Computed values

Crystal; Space group; Method; Remark; Energy of mixing from Y2O3 and In2O3 in the P21/m structure [meV/atom]
yttrium indium oxide (Y₇InO₁₂); No. 6; DFT-LDA; doubtful: it includes the strain energy of another functional's geometry; 17.39